DFT results

r2SCAN run on Sr3Au8Al3 in C2/m finished: lightness (L*) = 82, a* coordinate in CIELAB color space = 2, colour coordinate b* = 3, C* (CIELAB color) = 4
r2SCAN run on Al1 Cu3 in P6_3/mmc finished: lightness (L*) = 85, a* coordinate in CIELAB color space = 5, colour coordinate b* = 27, C* (CIELAB color) = 27
r2SCAN run on Al2 P1 Zr6 in P-62m finished: lightness (L*) = 76, a* coordinate in CIELAB color space = 5, colour coordinate b* = 10, C* (CIELAB color) = 11
r2SCAN run on ScRuRhSi2 in I-4m2 finished: lightness (L*) = 76, a* coordinate in CIELAB color space = 3, colour coordinate b* = 9, C* (CIELAB color) = 10
r2SCAN run on Ba6 F2 N1 O3 in C2/m finished: lightness (L*) = 34, a* coordinate in CIELAB color space = -1, colour coordinate b* = -5, C* (CIELAB color) = 5
r2SCAN run on Al1 Zn1 in R-3m finished: lightness (L*) = 91, a* coordinate in CIELAB color space = -1, colour coordinate b* = -5, C* (CIELAB color) = 5
r2SCAN run on Al2 Ni4 Ti3 in P-3m1 finished: lightness (L*) = 76, a* coordinate in CIELAB color space = -1, colour coordinate b* = -3, C* (CIELAB color) = 3
r2SCAN run on Al9 Ca1 Ni2 in P6/mmm finished: lightness (L*) = 85, a* coordinate in CIELAB color space = -3, colour coordinate b* = 1, C* (CIELAB color) = 4
r2SCAN run on Ag3 Ba1 Zn2 in Cmcm finished: lightness (L*) = 86, a* coordinate in CIELAB color space = -1, colour coordinate b* = 4, C* (CIELAB color) = 4
r2SCAN run on In2 Nb1 Ti1 in P4/mmm finished: lightness (L*) = 74, a* coordinate in CIELAB color space = 1, colour coordinate b* = 4, C* (CIELAB color) = 4
r2SCAN run on Ca2 Ga3 Sr2 in C2/m finished: lightness (L*) = 81, a* coordinate in CIELAB color space = -1, colour coordinate b* = 5, C* (CIELAB color) = 5
r2SCAN run on LaRhGa2Al4 in P4/mmm finished: lightness (L*) = 77, a* coordinate in CIELAB color space = 2, colour coordinate b* = 2, C* (CIELAB color) = 3
r2SCAN run on La2Pt6GaB in I4mm finished: lightness (L*) = 79, a* coordinate in CIELAB color space = 2, colour coordinate b* = 2, C* (CIELAB color) = 2
r²SCAN+rVV10 run on AgPd2Te4 in P2/m finished: lightness (L*) = 83, a* coordinate in CIELAB color space = 1, colour coordinate b* = 5, C* (CIELAB color) = 5
r2SCAN run on Au1 N1 Ni1 Sr2 in P4/mmm finished: lightness (L*) = 74, a* coordinate in CIELAB color space = -3, colour coordinate b* = 4, C* (CIELAB color) = 5
r2SCAN run on Pd1 Rh1 Sc1 Sn1 in F-43m finished: lightness (L*) = 68, a* coordinate in CIELAB color space = 0.00, colour coordinate b* = -4, C* (CIELAB color) = 4